Computed values

BLYP predicts that ScAu4In (Cmmm, #65) has a formation energy per atom of -0.46 eV/atom.